Compound & Case & Method & Remark & Lower limit of log10 of the uptake rate on Ru(0001) over that on Ta2O5 (150 °C) & Lower limit of log10 of the uptake rate on Ru(0001) over that on Ta2O5 (250 °C) & Lower limit of log10 of the uptake rate on Ru(0001) over that on Ta2O5 (350 °C) & Upper limit of log10 of the uptake rate on Ru(0001) over that on Ta2O5 (150 °C) & Upper limit of log10 of the uptake rate on Ru(0001) over that on Ta2O5 (250 °C) & Upper limit of log10 of the uptake rate on Ru(0001) over that on Ta2O5 (350 °C) \\
\hline
clean Ru(0001) compared with amorphous Ta2O5 with an OH density of 4.7 nm⁻² & initial uptake of (1-ethyl-1,4-cyclohexadiene)(ethylbenzene)ruthenium with no inhibitor, p_precursor = 10 Pa & transition-state theory on optB88-vdW//r2SCAN+rVV10 (no better than guessing on published processes) & r2SCAN+rVV10 missed its lab check on sticking probabilities; first steps on ideal surfaces, not a film's selectivity; one patch of a glass that a learned potential made; the limits are for a further step that takes 1 s or no time; the slab has a lower form; this approach missed its lab check on selectivity; uptake on Ru(0001) may be too high; uptake on Ta2O5 may be too low & 0.0 & 0.0 & 0.0 & 6.9 & 9.3 & 11.0 \\